1. a-InGaZnO4, Zn atom (bonded to 4 O; 2.71 Å from the defect) at an O vacancy with one H 2.2 Å away (charge -1; as H on metal; the missing O was bonded to 1 Ga and 2 Zn; the metals nearest to the vacant site are Zn at 1.6 Å, Ga at 1.7 Å, Zn at 1.7 Å, Zn at 2.7 Å and Zn at 3.3 Å): r2SCAN meta-GGA (remark: such values missed their lab check; a learned potential made the glass; it may ionize in a larger cell; metals trap two of the electrons, and in HSE06 such forms are almost never as stable as charge +1) quadrupole coupling C_Q of ⁶⁷Zn 12.7 MHz, field-gradient asymmetry η 0.32
2. a-InZnO (In:Zn = 2:1), Zn atom (bonded to 4 O at 1.97 to 2.05 Å), defect-free, quenched sample 4: LAK on r²SCAN geometries (remark: such values missed their lab check; a learned potential made the glass; the sign means little, as η is near 1) quadrupole coupling C_Q of ⁶⁷Zn 14.3 MHz
3. a-InZnO (In:Zn = 1:2), Zn atom (bonded to 4 O; 3.72 Å from the defect) at an O vacancy holding two H (charge 0; as two H on metals; the missing O was bonded to 1 In and 3 Zn; nearest metals Zn at 1.9 Å, Zn at 2.0 Å, In at 2.1 Å, Zn at 2.7 Å and Zn at 2.9 Å): LAK on r²SCAN geometries (remark: such values missed their lab check; a learned potential made the glass) quadrupole coupling C_Q of ⁶⁷Zn 35.6 MHz
4. amorphous Ga-Zn oxide (Ga:Zn = 1:2), Zn atom (bonded to 4 O; 3.63 Å from the defect) at an O vacancy (charge 0; the missing O was bonded to 1 Ga and 2 Zn; nearest metals Ga at 1.5 Å, Zn at 1.5 Å, Zn at 1.9 Å, Ga at 3.0 Å and Zn at 3.3 Å): HSE06 on r²SCAN geometries (remark: such values missed their lab check; a learned potential made the glass) quadrupole coupling C_Q of ⁶⁷Zn 26.0 MHz
5. a-InZnO (In:Zn = 1:5), Zn atom (bonded to 4 O; 3.52 Å from the defect) at an O vacancy holding two H (charge 0; as two H on metals; the missing O was bonded to 2 In and 2 Zn; nearest metals Zn at 2.1 Å, Zn at 2.1 Å, In at 2.2 Å, In at 2.8 Å and Zn at 3.2 Å): HSE06 on r²SCAN geometries (remark: such values missed their lab check; a learned potential made the glass) quadrupole coupling C_Q of ⁶⁷Zn -14.1 MHz
6. In-Ga-Zn oxide (amorphous, 2:1:3 metal atomic ratio), Zn atom (bonded to 4 O; 3.69 Å from the defect) at an O vacancy holding one H (charge +1; as H on metal; the missing O was bonded to 2 In and 2 Zn; nearest metals Zn at 2.0 Å, In at 2.3 Å, In at 2.3 Å, Zn at 3.0 Å and Zn at 3.1 Å): HSE06 on r²SCAN geometries (remark: such values missed their lab check; a learned potential made the glass) quadrupole coupling C_Q of ⁶⁷Zn 29.2 MHz
7. In-Ga-Zn oxide (amorphous, 1:1:4 metal atomic ratio), Zn atom (neighbours O at 1.97, 2.04, 2.06 and 2.37 Å; H at 1.78 Å; nearest metal Zn at 2.98 Å; 1.78 Å from the defect) at an O vacancy holding two H (charge +2; as one H on metal and a hydroxyl; the missing O was bonded to 2 In and 2 Zn; nearest metals In at 1.9 Å, Zn at 2.1 Å, Zn at 2.2 Å, Ga at 3.1 Å and In at 3.2 Å): HSE06 on r²SCAN geometries (remark: such values missed their lab check; a learned potential made the glass) quadrupole coupling C_Q of ⁶⁷Zn 8.4 MHz, field-gradient asymmetry η 0.79
8. a-GaZnO (Ga:Zn = 1:5), Zn atom (bonded to 4 O; 3.70 Å from the defect) at interstitial H (charge -1; as H on metal; nearest metals Zn at 1.6 Å, Zn at 1.7 Å, Ga at 3.3 Å, Zn at 3.4 Å and Zn at 3.5 Å): LAK on r²SCAN geometries (remark: such values missed their lab check; a learned potential made the glass; usually not the lowest form at this charge; includes a lasting rearrangement of the glass) quadrupole coupling C_Q of ⁶⁷Zn -11.5 MHz
9. amorphous In-Ga-Zn oxide (In:Ga:Zn = 2:1:2), Zn atom (bonded to 4 O and 1 H; to 4 O without the defect; 1.97 Å from the defect) at an O vacancy with one H 2.2 Å away (charge -1; as H on metal; the missing O was bonded to 3 In and 1 Ga; the metals nearest to the vacant site are Ga at 1.6 Å, In at 2.2 Å, In at 2.5 Å, In at 2.5 Å and Ga at 3.4 Å): HSE06 on r²SCAN geometries (remark: such values missed their lab check; a learned potential made the glass; it may ionize in a larger cell; metals trap two of the electrons, and in HSE06 such forms are almost never as stable as charge +1) quadrupole coupling C_Q of ⁶⁷Zn 25.7 MHz
10. a-InZnO (In:Zn = 1:1), Zn atom (bonded to 5 O; to 4 O without the defect; 2.51 Å from the defect) at interstitial H (charge -1; as a hydroxyl; nearest metals Zn at 2.5 Å, Zn at 2.5 Å, In at 2.6 Å, In at 2.9 Å and In at 3.1 Å): HSE06 on r²SCAN geometries (remark: such values missed their lab check; a learned potential made the glass; it may ionize in a larger cell; metals trap two of the electrons, and in HSE06 such forms are almost never as stable as charge +1; includes a lasting rearrangement of the glass) quadrupole coupling C_Q of ⁶⁷Zn -19.6 MHz
11. a-InZnO (In:Zn = 1:3), Zn atom (neighbours O at 1.96, 1.99 and 2.04 Å; H at 1.67 Å; nearest metal Zn at 2.83 Å; 1.67 Å from the defect) at an O vacancy holding two H (charge 0; as two H on metals; the missing O was bonded to 4 Zn; nearest metals Zn at 1.7 Å, Zn at 2.0 Å, Zn at 2.5 Å, Zn at 3.1 Å and Zn at 3.4 Å): LAK on r²SCAN geometries (remark: such values missed their lab check; a learned potential made the glass; includes a lasting rearrangement of the glass) quadrupole coupling C_Q of ⁶⁷Zn -8.4 MHz, field-gradient asymmetry η 0.60
12. In-Ga-Zn oxide (amorphous, 1:1:2 metal atomic ratio), Zn atom (bonded to 4 O; 3.82 Å from the defect) at an O vacancy holding two H (charge +2; as one H on metal and a hydroxyl; the missing O was bonded to 2 In and 2 Zn; nearest metals Zn at 1.9 Å, In at 2.2 Å, In at 2.5 Å, Zn at 2.6 Å and Ga at 3.3 Å): r2SCAN meta-GGA (remark: such values missed their lab check; a learned potential made the glass) quadrupole coupling C_Q of ⁶⁷Zn 17.2 MHz, field-gradient asymmetry η 0.48
13. In-Ga-Zn oxide (amorphous, 5:1:6 metal atomic ratio), Zn atom (bonded to 4 O; 3.74 Å from the defect) at an O vacancy (charge 0; the missing O was bonded to 4 Zn; nearest metals Zn at 1.5 Å, Zn at 1.6 Å, Zn at 1.7 Å, Zn at 2.9 Å and Zn at 3.2 Å): HSE06 on r²SCAN geometries (remark: such values missed their lab check; a learned potential made the glass) quadrupole coupling C_Q of ⁶⁷Zn 23.6 MHz
14. a-GaZnO (Ga:Zn = 1:1), Zn atom (bonded to 4 O; 3.85 Å from the defect) at an O vacancy holding two H (charge +2; as one H on metal and a hydroxyl; the missing O was bonded to 2 Ga and 1 Zn; nearest metals Ga at 1.9 Å, Ga at 1.9 Å, Ga at 3.5 Å, Zn at 3.8 Å and Ga at 3.8 Å): r2SCAN meta-GGA (remark: such values missed their lab check; a learned potential made the glass; includes a lasting rearrangement of the glass) quadrupole coupling C_Q of ⁶⁷Zn 25.3 MHz, field-gradient asymmetry η 0.59
15. In-Ga-Zn oxide (amorphous, 3:1:1 metal atomic ratio), Zn atom (bonded to 4 O; 3.27 Å from the defect) at interstitial H (charge -1; as a hydroxyl; nearest metals Ga at 2.4 Å, Ga at 2.4 Å, In at 3.0 Å, In at 3.0 Å and Zn at 3.3 Å): HSE06 on r²SCAN geometries (remark: such values missed their lab check; a learned potential made the glass; metals trap two of the electrons, and in HSE06 such forms are almost never as stable as charge +1; includes a lasting rearrangement of the glass) quadrupole coupling C_Q of ⁶⁷Zn -8.3 MHz
16. In-Ga-Zn oxide (amorphous, 1:2:1 metal atomic ratio), Zn atom (bonded to 4 O; 2.53 Å from the defect) at interstitial H (charge -1; as a hydroxyl; nearest metals Zn at 2.5 Å, Zn at 2.5 Å, Ga at 2.6 Å, Ga at 2.6 Å and Ga at 2.9 Å): HSE06 on r²SCAN geometries (remark: such values missed their lab check; a learned potential made the glass; metals trap two of the electrons, and in HSE06 such forms are almost never as stable as charge +1; includes a lasting rearrangement of the glass; the sign means little, as η is near 1) quadrupole coupling C_Q of ⁶⁷Zn -20.3 MHz